DFT results

gaseous Fe(cod)⁻, quartet, anion of: (1,5-cyclooctadiene)iron by ωB97M-V//ωB97X-D3(BJ) (remark: the doublet is spin-contaminated, so the true gap may differ much; a ground state's spin is unsure; spin-contaminated; more diffuse functions might bind the anion more) -> electronic energy difference E(doublet) − E(quartet) 0.02 eV